rVV10 gives HfZrSe2Te2 (space group P2/m) a density of states within about 0.2 eV of the Fermi level of 0.164 states/eV per atom.
PBEsol+D3 gives SnHgSeTe (space group R3m) (remark: doubtful) a density of states within about 0.2 eV of the Fermi level of 0.176 states/eV per atom.